Simulation summary

With LAK on r2SCAN geometries, we obtain for an O atom (bonded to 2 In and 1 Ga; 3.94 Å from the defect) at an O vacancy holding two H (charge +2; as one H on metal and a hydroxyl; the missing O was bonded to 3 In; nearest metals In at 2.0 Å, In at 2.1 Å, In at 2.3 Å, Zn at 3.1 Å and In at 3.2 Å) in amorphous InGaZnO₄ (a-InGaZnO₄) (remark: such values missed their lab check; a learned potential made the glass; the sign means little, as η is near 1) a ¹⁷O C_Q of 3.36 MHz.